DFT results

Calculations on HCl on the fully Si–F terminated Si(111) surface (coverage 0.87 per nm², intact) with HSE06-D3//r2SCAN+rVV10 (remark: not checked against measurements; an idealized termination) yield an adsorption energy, defined as E(adsorbate/surface) − E(surface) − E(free adsorbate) of -0.13 eV.

Calculations on the reaction RuO4 → RuO3* + O* at a full inhibitor layer of 1,2,4-triazole (bound by triazole → C2H2N3* + ½ H2; 5.4 per nm²) on clean Cu(111) (1.48 nm² cell, gas at 10 Pa) with transition-state theory on optB88-vdW//r2SCAN+rVV10 (remark: not checked against measurements; from a constrained structure, not a true saddle; the inhibitors move aside, over an unknown barrier; the rate leaves out the wait in a deeper state, so may be far too fast; the top may be a constrained point on the way into the layer; with estimated vibrations) yield a log10 of the surface reaction rate constant relative to the adsorbed state, k in s⁻¹, T = 250 °C of 8.0.

Calculations on the TiBr3 adsorbate on the N/Ti-terminated TiN(100) facet with detailed balance with unit sticking on optB88-vdW//rev-vdW-DF2 (remark: the same calculation in rev-vdW-DF2 missed its lab check on binding energies) yield a log₁₀ of the desorption rate coefficient in s⁻¹ at 200 °C of -18.0, a log₁₀ of the desorption rate coefficient in s⁻¹ at 300 °C of -11.8 and a log₁₀ of the desorption rate coefficient in s⁻¹ at 400 °C of -7.4.

With PBE0-D3(BJ)/SMD//B3LYP-D4, we obtain for the aqueous cleavage of the Si-O bond of SiH-O at a corner of the cage Si4O6, whose other corners bear H (a cluster model of hydrogen silsesquioxane) by HF2⁻ (3 further explicit waters, etchant at 1 mol/L, associative path) (remark: this method missed its lab check) a reactant-complex free energy at 25 °C, referenced to the free reactants of 31.2 kJ/mol, a Gibbs free energy of the intermediate (adduct) relative to the separated reactants at 25 °C of 4.3 kJ/mol, a Gibbs free energy of TS2 (Si–O bond cleavage) relative to the separated reactants at 25 °C of 12.0 kJ/mol and a G_rel of the product complex (25 °C, reference: infinitely separated reactants) of -67.2 kJ/mol.

Calculations on O_i in low-density a-InGaZnO4 (ρ = 5.24 g/cm³) (at a site where it rests at charge 0 as a peroxide ion, with O bonded to Ga at 1.86 Å, In at 2.18 Å, and O bonded to Zn at 2.02 Å, In at 2.18 Å) with HSE06 (relaxed in HSE06) (remark: a learned potential made the glass; not checked against measurements, and a related check on crystals missed; the RPA puts such levels lower in energy; one site in one model) yield a trap depth Ec − Et (0/2-) of 0.94 eV.

Calculations on the H(i) defect in alpha-BeO (charge +1, no free-carrier scattering, averaged over directions) with HSE06 (partly with r2SCAN force constants) + T-matrix and Boltzmann transport (remark: the same calculation in r2SCAN missed its lab check on dopants that give free carriers; the defect's scattering is probably a little low; rough, as an atom is too loosely held to be harmonic) yield a critical defect density nc for a 10% loss of lattice thermal conductivity (LTC) at 300 K of 6.3e+18 per cm³ and a critical defect density nc for a 50% loss of lattice thermal conductivity (LTC) at 300 K of 8.4e+19 per cm³.

Calculations on C on O's site next to W on Hf's site in monoclinic HfO2 (space group P21/c) (charge -1, at a 4-fold site of O, C1 symmetry) with HSE06 at r2SCAN's lattice yield a C-W bond distance at the defect site of 1.847 Å.

With r2SCAN, we obtain for a Zn atom (bonded to 4 O; 3.83 Å from the defect) at an O vacancy (charge 0; the missing O was bonded to 3 In and 1 Zn; nearest metals Zn at 1.9 Å, In at 2.1 Å, In at 2.2 Å, In at 2.7 Å and Zn at 3.3 Å) in a-In-Zn-O (cation ratio In:Zn = 1:1) (remark: not checked against measurements; a learned potential made the glass; the structure isn't a minimum in HSE06; it may ionize in a larger cell; with the core hole its sign may differ) an initial-state ΔBE(Zn 1s) vs. the Zn mean in the defect-free film of 0.01 eV and a Zn 1s binding energy shift without final-state effects, relative to the same atom in the absence of the defect of 0.04 eV.

Calculations on a Ga atom (bonded to 4 O; 2.91 Å from the defect) at interstitial H (charge -1; as a hydroxyl; nearest metals Zn at 2.4 Å, Ga at 2.4 Å, Zn at 2.6 Å, Ga at 2.9 Å and Zn at 3.2 Å) in non-crystalline In–Ga–Zn oxide with [In]:[Ga]:[Zn] = 1:3:6 with HSE06 on r2SCAN geometries (remark: such values missed their lab check; a learned potential made the glass; it may ionize in a larger cell; metals trap two of the electrons, and in HSE06 such forms are almost never as stable as charge +1) yield a ⁷¹Ga NMR quadrupolar coupling parameter C_Q of 11.4 MHz.

With r2SCAN+rVV10, we obtain for t-phase ZrO2 (space group P42/nmc) with 6.25 cation% La and 3.12 cation% W (stress-free, one quasi-random Zr29La2WO64 cell) an average Bader charge per La atom of 2.16 e, an average Bader charge per Zr atom of 2.69 e, an average Bader charge per W atom of 3.10 e and an average Bader charge per O atom of -1.34 e.

With harmonic transition-state theory on r2SCAN+rVV10//rev-vdW-DF2, we obtain for the H2* + Cl* → HCl* + H* step on the Al/Ir-terminated (110) facet of IrAl (remark: the same calculation in rev-vdW-DF2 missed its lab check on barriers; only an estimate, as no saddle converged) a log10 of the forward rate constant in s⁻¹ at 200 °C, per site at unit coverages of -3.8, a log10 of the forward rate constant in s⁻¹ at 300 °C, per site at unit coverages of -1.5, a log10 of the forward rate constant in s⁻¹ at 400 °C, per site at unit coverages of 0.2 and a log10(k_rev/s⁻¹) at 300 °C, per site at unit coverages of 1.3.

With r2SCAN with HSE06 band edges, we obtain for the N(C) defect in C (space group Fd-3m, no. 227) (remark: such peaks were too low in GaN; this method missed its lab check on levels) a PL peak position for radiative hole capture by the 0 charge state of 2.25 eV.

With r2SCAN+rVV10, we obtain for SiH3(OH)/hydroxylated α-Al2O3(0001), bridging OH density 15.3 nm⁻² (coverage 0.73 per nm², intact) a sum of the net atomic Bader charges over the adsorbate of -0.05 e and an adsorption-induced change in vacuum level, ΔE_vac of 0.40 eV.

Calculations on wurtzite GaN with 16.7% Ca and 16.7% Ti on the cation sublattice (stress-free, one quasi-random Ga32Ca8Ti8N48 cell) with r2SCAN+rVV10 (remark: not checked against measurements) yield a cell length a of 3.300 Å and a c of 5.244 Å.

Calculations on an O atom (neighbours Zn at 1.84 Å (which has 4 O), Zn at 1.89 Å (4 O), Zn at 1.91 Å (3 O); 2.93 Å from the defect) at interstitial H (charge -1; as H on metal; nearest metals Zn at 1.6 Å, Zn at 1.7 Å, Zn at 3.2 Å, Zn at 3.2 Å and Zn at 3.2 Å) in a-Ga-Zn-O (cation ratio Ga:Zn = 1:5) with r2SCAN (remark: such values missed their lab check; a learned potential made the glass; usually not the lowest form at this charge) yield a ¹⁷O quadrupolar coupling constant C_Q of 5.01 MHz and a η (EFG) of 0.01.

With RPBE//r2SCAN+rVV10, we obtain for the reaction Hf* + 4 F* + PMe3(g) → HfF4(PMe3)(g) at the added Hf atom (originally bonded to 6 F) on HfF4(100) carrying one additional HfF4 formula unit (1.52 nm² cell) (remark: not checked against measurements) an energy of the overall reaction per atom removed of -0.70 eV.